DFT results

We ran PBEsol+D3 on BrF2Na (R-3m, #166) (P = 15 GPa) (remark: doubtful: the gap is so narrow that the bands may be inverted) and found that its hole conductivity effective mass (directional harmonic mean) is 0.760 m_0.
When Mg2O5Zn3 (Imm2, #44) is calculated with DFT (PBEsol) (remark: doubtful), the hole conductivity effective mass (directional harmonic mean) is 0.771 m_0.